First-principles data

r2SCAN meta-GGA run on ordered PtGe₀.₅Si₀.₅ (Pmma, no. 51) finished: volume per atom = 15.3 Å3/atom
DFT (PBEsol) run on TiMo5Ir2 (P-4m2), +4.5% uniaxial strain along [100] finished: density of states within about 0.2 eV of the Fermi energy = 1.082 states/eV per atom, energy relative to the unstrained structure = 37.19 meV atom⁻¹, uniaxial stress (+ tensile, − compressive) = 16.94 GPa
HSE12 run on silver indium selenide (AgInSe₂) (R3m, no. 160) finished: density of states within about 0.4 eV of the Fermi energy = 0.063 states/eV per atom
HSE06 hybrid DFT run on HfIn₂MgO₆ (R-3, no. 148), uniaxial strain ∥ [1-100]: -1% finished: cell length a = 5.376 Å, cell parameter along the c axis = 14.66 Å, ρ_calc = 7.123 g/cc, mean NN distance = 2.080 Å, minimum distance from O to its nearest neighbors = 2.075 Å, longest O bond length in the first coordination shell = 2.374 Å
DFT-LDA run on W2ReS4Te2 (P3m1) finished: density of states within about 0.2 eV of the Fermi energy = 0.235 states/eV per atom
HSE06 hybrid DFT run on Al₆Ga₂Mn (P-62m, no. 189), uniaxial strain ∥ [0001]: +2% finished: calculated energy band gap = 0.00 eV
HSE06 hybrid DFT run on BiInKCs (R3m, no. 160), at 1.5 gigapascals finished: cell length a = 5.199 Å, cell parameter along the c axis = 20.73 Å, ρ_calc = 5.089 g/cc, mean NN distance = 3.351 Å, minimum distance from Cs to its nearest neighbors = 3.579 Å, longest Cs bond length in the first coordination shell = 3.805 Å
SCAN+rVV10 run on Ti₂VTaSe₈ (P-1, no. 2) (remark: doubtful: it includes the strain energy of another functional's geometry) finished: heat of formation = -1.04 eV per atom
r2SCAN+rVV10 run on FeGe₂F₆ (P-1, no. 2), -2% isotropic strain within the (001) plane finished: cell length a = 4.917 Å, b lattice parameter = 4.942 Å, cell parameter along the c axis = 5.892 Å, ρ_calc = 3.972 g/cc, mean NN distance = 1.885 Å, minimum distance from Fe to its nearest neighbors = 2.018 Å
rev-vdW-DF2 run on TiWS₄ (P-6m2, no. 187) finished: density of states within about 0.2 eV of the Fermi energy = 0.286 states/eV per atom, VRH shear modulus G = 30.50 GPa, isotropic Young's modulus in the Voigt–Reuss–Hill (VRH) scheme = 76.88 GPa, elastic stiffness c11 = 191.4 GPa, elastic stiffness c12 = 58.67 GPa, elastic stiffness c13 = 9.87 GPa
SCAN+rVV10 run on Sn2GePb (P-6m2) finished: calculated energy band gap = 0.00 eV
DFT (PBEsol) run on ordered SrTa₀.₅Nb₀.₅NO₂ (P4cc, no. 103), at 7.5 gigapascals finished: direction-averaged hole mass mh (harmonic mean) = 0.484 m0
r2SCAN+D3(BJ) run on C₃H₂₀Cl₂N₂O₅Pt (P-1, no. 2), at 1 gigapascals finished: lowest optical phonon frequency at Γ (imaginary shown as negative) = -122.4 cm⁻¹
DFT-LDA run on Y2Zn2In (P4/mbm) (remark: doubtful: it includes the strain energy of another functional's geometry) finished: heat of formation = -0.48 eV per atom
DFT (PBEsol) run on Ti3Ni4Ge4 (Immm), at 6 GPa finished: volume per atom = 13.1 Å3/atom
r2SCAN meta-GGA run on Ag2Cu3 (R-3m) finished: ρ_calc = 9.653 g/cc, mean NN distance = 2.579 Å, cell length a = 2.741 Å, cell parameter along the c axis = 32.24 Å, avg. NN distance at the Ag site (12 neighbors) = 2.788 Å
ωB97X run on C₆H₆Al₂F₂O₄ (P-1, no. 2) finished: calculated Eg (direct) = 9.713 eV
DFT (PBEsol) run on AgBiS (P1) finished: longest Ag bond length in the first coordination shell = 2.575 Å
HSE06 hybrid DFT run on Al₄IrRh₃ (P4/mmm, no. 123), (110)-plane biaxial strain: +2%, cell clamped out of plane finished: calculated energy band gap = 0.00 eV
DFT (PBEsol) run on WMg₂N₃ (C2/c, no. 15) finished: heat of formation = -0.85 eV per atom
r2SCAN meta-GGA run on Ag₂BaSiSe₂Te₂ (Fmm2, no. 42) finished: calculated Eg (direct) = 0.961 eV
HSE06 hybrid DFT run on ordered AgAl₀.₇₅Ga₀.₂₅Te₂ (Cm, no. 8), under uniaxial strain of -4.5% in the [001] direction, other dimensions fixed (remark: doubtful) finished: calculated Eg (direct) = 0.536 eV
TASK run on CuNa₄I₅ (R-3m, no. 166) finished: calculated energy band gap = 2.99 eV
DFT-LDA run on Cr3C2 (Pnma), at 4.5 GPa finished: density of states within about 0.4 eV of the Fermi energy = 0.690 states/eV per atom
r2SCAN meta-GGA run on TiNb2 (Cmcm) finished: density of states within about 0.2 eV of the Fermi energy = 1.398 states/eV per atom
HSE06 hybrid DFT run on MgHgZn2O4 (I-42m) finished: calculated energy band gap = 1.78 eV
SevenNet-0 (machine-learned potential) run on Pt₂Cr (Immm, no. 71) (remark: not the ground state; doubtful: it relaxed to a cell whose proportions differ from the given one's by over 8%) finished: VRH shear modulus G = 66.84 GPa, isotropic Young's modulus in the Voigt–Reuss–Hill (VRH) scheme = 182.8 GPa, νH = 0.367, polycrystalline longitudinal sound velocity = 4.327 km/s, transverse wave speed cT in a polycrystalline solid = 1.980 km/s, Debye temperature ΘD from the average sound velocity = 273.4 K
r2SCAN meta-GGA run on TaSrO₂ (C2/m, no. 12) finished: density of states within about 0.2 eV of the Fermi energy = 0.512 states/eV per atom, ⟨vF⟩ = 3.975 10⁵ m/s
r2SCAN+D3(BJ)-ATM run on Pt₂SnS₃Se₃ (P3m1, no. 156), -0.8% isotropic strain within the (0001) plane finished: direction-averaged hole mass mh (harmonic mean) = 2.190 m0, energy relative to the unstrained structure = 1.607 meV atom⁻¹, ⟨σ∥⟩ (tension positive) = -1.498 GPa
DFT (PBEsol) run on HfCs₂F₄I₂ (I4/mmm, no. 139) finished: K0 = 11 GPa
DFT (PBEsol) run on ZrMnGaC (P-6m2) finished: calculated energy band gap = 0.00 eV
GAM run on Ti2GaC (R3m) finished: density of states within about 0.2 eV of the Fermi energy = 0.324 states/eV per atom, ⟨vF⟩ = 4.465 10⁵ m/s